Computed values

With LAK on r2SCAN geometries, we obtain for an O atom (bonded to 2 In and 1 Ga; 2.64 Å from the defect) at interstitial H (charge -1; as a hydroxyl; nearest metals Ga at 2.4 Å, In at 2.6 Å, In at 2.7 Å, Ga at 2.7 Å and Ga at 2.9 Å) in amorphous InGaZnO4 of low density (5.53 g/cm³) (remark: such values missed their lab check; a learned potential made the glass; metals trap two of the electrons, and in HSE06 such forms are almost never as stable as charge +1) a ¹⁷O NMR quadrupolar coupling parameter C_Q of 3.55 MHz.